Calculated properties

With ωB97M-V/C-PCM//B3LYP-D4, we obtain for the aqueous cleavage of the Si-P bond of SiF3-PH2 (a cluster model of phosphorus-doped silicon) by HF2⁻ (3 further explicit waters, etchant at 1 mol/L, associative path) (remark: this method missed its lab check) a Gibbs energy of the product complex relative to the separated reactants (25 °C) of -126.8 kJ/mol. With rev-vdW-DF2, we obtain for solid W(C5H4tBu)2H2 (molecular crystal, space group P-1, 2 formula units per primitive cell, hypothetical packing copied from the Mo analogue) (remark: this method missed its lab check on differences between like compounds; melting and decomposition are ignored; this method overstates metal-organics' vapor pressures, on average over tenfold; this functional's sublimation energies depend on the pseudopotentials) a log10 of the vapor pressure in Pa (25 °C) of -3.4, a log10 of the vapor pressure in Pa (75 °C) of -0.5, a log10 of the vapor pressure in Pa (125 °C) of 1.7, a log10 of the vapor pressure in Pa (175 °C) of 3.4 and a sublimation temperature at a vapor pressure of 1 Torr of 409 K. Calculations on CH₃CH₂OH* dissociation to CH₃CH₂O* and H* on the Ir(111) surface at a Cp precoverage of 1.9 nm⁻² (periodic surface cell of 1.61 square nanometres) with harmonic transition-state theory on RPBE//rev-vdW-DF2 (remark: the layer has a lower arrangement that the search missed) yield a log10 of the backward rate constant in s⁻¹ (300 °C, per site at unit coverages) of 8.6. With LAK on r2SCAN geometries, we obtain for an O atom (bonded to 2 In and 1 Ga; 3.14 Å from the defect) at an O vacancy (charge 0; the missing O was bonded to 2 In and 1 Ga; nearest metals Ga at 1.4 Å, In at 2.1 Å, In at 2.5 Å, Ga at 2.9 Å and Ga at 3.3 Å) in amorphous In-Ga oxide (In:Ga = 1:2) (remark: such values missed their lab check; a learned potential made the glass) a quadrupole coupling C_Q of ¹⁷O of 4.02 MHz. With RPBE//r2SCAN+rVV10, we obtain for a neutral B atom on In's site in bare InAs(110) (1.57 nm² simulation cell) (remark: r2SCAN+rVV10 missed its lab check) a segregation energy from the sixth atomic layer to the top atomic layer (negative if favourable) of -0.28 eV, a segregation energy from the sixth atomic layer to the second atomic layer (negative if favourable) of -0.22 eV, a segregation energy from the sixth atomic layer to the third atomic layer (negative if favourable) of -0.12 eV and a segregation energy from the sixth atomic layer to the fourth atomic layer (negative if favourable) of -0.03 eV. Calculations on gaseous Sn(CF3) (name: (trifluoromethyl)tin) with binary-encounter-Bethe (BEB) theory on G0W0 levels//ωB97X-D3(BJ) (remark: not checked against measurements) yield a total electron-impact ionization cross section at 50 eV of 8.37 Å², a total electron-impact ionization cross section at 70 eV of 9.06 Å², a total electron-impact ionization cross section at 100 eV of 9.10 Å², a total electron-impact ionization cross section at 200 eV of 7.68 Å², a total electron-impact ionization cross section at 500 eV of 4.80 Å² and a total electron-impact ionization cross section at 1000 eV of 2.99 Å². Calculations on an In atom (bonded to 5 O; 3.88 Å from the defect) at an O vacancy with one H 2.9 Å away (charge -1; as H on metal; the missing O was bonded to 2 In, 1 Ga and 1 Zn; the metals nearest to the vacant site are Ga at 1.4 Å, In at 2.0 Å, In at 2.2 Å, Zn at 2.4 Å and Ga at 3.2 Å) in amorphous oxide with a metal composition of In:Ga:Zn = 3:1:1 with r2SCAN (remark: such values missed their lab check, which had only other elements; a learned potential made the glass; the structure isn't a minimum in HSE06; it may ionize in a larger cell; metals trap two of the electrons, and in HSE06 such forms are almost never as stable as charge +1) yield a quadrupole coupling C_Q of ¹¹⁵In of 309 MHz and a field-gradient asymmetry η of 0.30. Calculations on a C atom (bonded to H and 2 C) of intact adsorbed hexafluoroacetylacetone (enol) on bare TiO₂ anatase (101) surface (adsorbate coverage of 0.86 per nm²) with HSE06 ΔSCF on r2SCAN+rVV10 geometries (remark: not checked against measurements; at best metastable, as a reacted form is lower) yield a core-level C 1s binding-energy shift (relative to C bonded to H and 2 C in gaseous Hhfac) of -1.97 eV. Calculations on a Ni interstitial defect (Niᵢ) in bixbyite indium(III) oxide (charge state +2, 2 unpaired electrons, free-carrier scattering neglected, defect concentration 1 × 10²⁰ cm⁻³) with r2SCAN + T-matrix and Boltzmann transport (remark: this method missed its lab check on dopants that give free carriers; the defect's scattering is probably a little low; leaves out scattering by the defect's spin or reorientation) yield a lattice thermal conductivity at 200 K of 18.1 W/(m K), a lattice thermal conductivity at 400 K of 8.59 W/(m K) and a lattice thermal conductivity at 600 K of 5.88 W/(m K). Calculations on a Ga atom (bonded to 4 O; 3.28 Å from the defect) at an O vacancy holding one H (charge -1; as H on metal; the missing O was bonded to 2 Ga and 1 Zn; nearest metals Ga at 1.4 Å, Zn at 1.9 Å, Ga at 2.3 Å, Ga at 3.0 Å and Zn at 3.4 Å) in amorphous form of InGaZnO₄ with r2SCAN (remark: not checked against measurements; a learned potential made the glass; it may ionize in a larger cell; metals trap two of the electrons, and in HSE06 such forms are almost never as stable as charge +1; without the cell's charged background, about 0.2 eV higher per unit of positive charge; with the core hole its sign may differ) yield an initial-state Ga 1s binding-energy shift (relative to its element's mean in the defect-free film) of -0.21 eV and an initial-state Ga 1s binding-energy shift (relative to the same atom without the defect) of -0.11 eV. Calculations on Gd-substituted polar orthorhombic HfO₂ with Gd on 6.25% of cation sites and 1.56% of the O sites vacant to compensate it (Hf₃₀Gd₂O₆₃ SQS (one configuration), (111) film strained biaxially by -2%, collective polarization reversal with role reversal of polar and spacer layers) with r2SCAN (remark: not checked against measurements) yield a switching barrier of 59.6 meV per formula unit, an energy of the reversed state relative to the start, with the dopants left in place of 19.6 meV per formula unit and a spontaneous polarization (half the charge switched along c) of 51.2 μC/cm². Calculations on a Ba–F defect pair (Ba_Hf–Fᵢ) in monoclinic hafnia (energetically preferred configuration in each charge state) with DD-r2SCAN (remark: not checked against measurements) yield a relaxation volume (charge -3, Fermi level at the valence band top) of 27.4 Å³, a relaxation volume (charge -3, Fermi level at the conduction band bottom) of 23.7 Å³, a slope of the formation energy with tensile biaxial strain in the (001) plane (charge -3, Fermi level at the valence band top) of -384 meV/% and a slope of the formation energy with tensile strain under uniaxial stress along [100] (charge -3, Fermi level at the valence band top) of -235 meV/%. Calculations on strontium-doped Hf₀.₅Zr₀.₅O₂, antipolar orthorhombic phase (Pbca), 3.12% of cation sites doped, 1.56% of oxygen sites vacant as compensation (epitaxially strained to the (111) plane of the polar phase at -2% biaxial strain, in its own lowest-energy orientation, single Zr₁₆Hf₁₅SrO₆₃ SQS) with PBEsol (remark: not checked against measurements) yield a calculated band gap (counting any defect levels) of 3.97 eV. Calculations on the removal of one surface atom as AsBr3(g) on Br adsorbed on clean GaAs(110), coverage 11.8 nm⁻² (in-plane supercell area: 1.35 nm2) with rev-vdW-DF2//r2SCAN+rVV10 (remark: not checked against measurements; a rebuilt layer, which a real surface needn't reach; an upper bound) yield a removal energy (at the easiest site found, with any ligands taken from the surface) of 1.52 eV. Calculations on the aqueous oxidation of the Ge-Ge bond of Ge(GeH3)2(OH)-GeH3 (a cluster model of germanium) by H2O2 with HF (3 further explicit waters, etchant at 1 mol/L, its parts already together, multistep oxidation) with LC-ωPBE-D3(BJ)/SMD//B3LYP-D4 (remark: this method missed its lab check) yield a Gibbs energy of the reactant complex relative to the separated reactants (25 °C) of 10.8 kJ/mol, a Gibbs energy of the intermediate relative to the separated reactants (adduct, 25 °C) of 23.6 kJ/mol, a Gibbs energy of the second transition state relative to the separated reactants (Ge-O forms, Ge-Ge breaks, O-O breaks and H transfer, 25 °C) of 157.0 kJ/mol and a Gibbs energy of the product complex relative to the separated reactants (25 °C) of -361.9 kJ/mol. Calculations on the reaction SiFI2* → SiI2* + F* on Si-terminated ZrSi2(021) (axes c < a < b) with rev-vdW-DF2 (remark: not checked against measurements) yield a reaction energy (each species adsorbed separately) of -0.29 eV.